Calculations on a KTaO₃/SrZr₀.₅Ti₀.₅O₃ heterostructure on a (001) LaSc₀.₂₅In₀.₇₅O₃ substrate with a dielectric-dependent hybrid + spin-orbit coupling yield a valence band lineup (KTaO₃ measured from SrZr₀.₅Ti₀.₅O₃) of 0.221 eV, a theoretical E_g(KTaO₃) of 3.526 eV and a theoretical E_g(SrZr₀.₅Ti₀.₅O₃) of 4.387 eV.
With r²SCAN+rVV10 with HSE06 band edges, we obtain for a Co₂FeSi (111) (Fm-3m) contact on BN (0001) (P6₃/mmc) (remark: this method failed a lab check: a barrier's change between two metals on one substrate) a φ_Bn of 3.33 eV and a φ_Bp of 2.18 eV.